DFT results

SrAl4 (I4/mmm), (100) surface, 6.6 Å film by LDA -> density of states within about 0.2 eV of the Fermi level 0.587 states/eV per atom
NaCl-type aluminum arsenide(001) slab, 10.6 Å thick film by PBE+D3(BJ) -> density of states within about 0.2 eV of the Fermi level 0.371 states/eV per atom
rhombohedral antimony by PBE (remark: doubtful) -> density of states within about 0.2 eV of the Fermi level 0.072 states/eV per atom
PtRu3(100) slab (Imm2), 5.4 Å thick film by r²SCAN -> density of states within about 0.2 eV of the Fermi level 1.430 states/eV per atom
cupric oxide(10-10) slab (P63mc), 10.8 Å thick film by LDA -> density of states within about 0.2 eV of the Fermi level 1.028 states/eV per atom
MoS2Se2Ta (Cm) by LDA -> density of states within about 0.2 eV of the Fermi level 0.502 states/eV per atom
GeNb2S(010) slab (Imm2), 3.5 Å thick film by PBEsol -> density of states within about 0.2 eV of the Fermi level 0.855 states/eV per atom
Bi3Pt2Sb(0001) slab (R-3), 7.9 Å thick film by r²SCAN -> density of states within about 0.2 eV of the Fermi level 0.447 states/eV per atom
RuNi2Si6 (Immm), (110) surface, 9.5 Å film by PBE -> density of states within about 0.2 eV of the Fermi level 0.365 states/eV per atom
NbRu3Ta2(110) slab (P4/mmm), 8.7 Å thick film by PBE -> density of states within about 0.2 eV of the Fermi level 0.627 states/eV per atom
rock-salt TiC (Fm-3m), (110) surface, 7.7 Å film by LDA -> density of states within about 0.2 eV of the Fermi level 0.450 states/eV per atom
AuPt(101) slab (P4/mmm), 9.1 Å thick film by PW91 -> density of states within about 0.2 eV of the Fermi level 0.938 states/eV per atom
CoMnTi2(110) slab (P4/mmm), 6.2 Å thick film by PBEsol (remark: doubtful) -> density of states within about 0.2 eV of the Fermi level 1.327 states/eV per atom
AgMg(110) slab (Pm-3m), 11.4 Å thick film by LDA (remark: doubtful) -> density of states within about 0.2 eV of the Fermi level 0.306 states/eV per atom
YTaC2 (R-3m), (11-20) surface, 6.5 Å film by RPBE -> density of states within about 0.2 eV of the Fermi level 0.208 states/eV per atom
trigonal BaSi2 (P-3m1), (11-20) surface, 8.2 Å film by r²SCAN -> density of states within about 0.2 eV of the Fermi level 0.359 states/eV per atom
L10 CoNi(110) slab, 5.1 Å thick film by LDA -> density of states within about 0.2 eV of the Fermi level 1.618 states/eV per atom, spin polarisation near the Fermi level -79.47 %, largest spin moment on one atom 1.843 μB
Al3Cu2(0001) slab (P-3m1), 10.0 Å thick film by LDA (remark: doubtful) -> density of states within about 0.2 eV of the Fermi level 0.375 states/eV per atom
TiAl4 (C2/m), (110) surface, 9.0 Å film by PBEsol -> density of states within about 0.2 eV of the Fermi level 0.670 states/eV per atom
MoPt(100) slab (Pmma), 11.3 Å thick film by PBEsol -> density of states within about 0.2 eV of the Fermi level 0.992 states/eV per atom
rhodium(001) slab (Fm-3m), 11.5 Å thick film by PBE -> density of states within about 0.2 eV of the Fermi level 1.522 states/eV per atom
NiCu3 (Pmmm) by PBE (remark: doubtful) -> density of states within about 0.2 eV of the Fermi level 0.529 states/eV per atom
MoS4Ta (Pmmn), ultrathin sheet, 2L by LDA -> density of states within about 0.2 eV of the Fermi level 0.453 states/eV per atom
Nb4FeSe8 (C2/m), sheet, 2 layers by PBE (remark: doubtful) -> density of states within about 0.2 eV of the Fermi level 0.445 states/eV per atom
MoN2Ti(11-20) slab (P-6m2), 7.1 Å thick film by LDA -> density of states within about 0.2 eV of the Fermi level 0.641 states/eV per atom
AlN2W(11-20) slab (P3m1), 8.9 Å thick film by PBEsol -> density of states within about 0.2 eV of the Fermi level 0.283 states/eV per atom
face-centered cubic gold(001) slab, 6.2 Å thick film by r²SCAN -> density of states within about 0.2 eV of the Fermi level 0.353 states/eV per atom
Ge2SiSn3 (P3m1) by PBE -> density of states within about 0.2 eV of the Fermi level 0.142 states/eV per atom
Ag3Cd(0001) slab (P63/mmc), 9.5 Å thick film by PBE -> density of states within about 0.2 eV of the Fermi level 0.448 states/eV per atom
AlGa2Ta, (100)-cut slab, thickness ≈ 8 Å by PBE -> density of states within about 0.2 eV of the Fermi level 0.493 states/eV per atom
GeO4Sn, (100)-cut slab, ~10 Å thick ({110} of the parent tetragonal lattice), outermost O replaced by Te by LDA (remark: doubtful) -> density of states within about 0.2 eV of the Fermi level 0.161 states/eV per atom
fcc nickel by PBE -> density of states within about 0.2 eV of the Fermi level 1.699 states/eV per atom, mean Fermi velocity 2.770 10⁵ m/s, spin polarisation near the Fermi level -79.73 %, largest spin moment on one atom 0.640 μB [measured: ordered moment 0.6 μB (fcc, for Ni, 0 K, neutron diffraction)]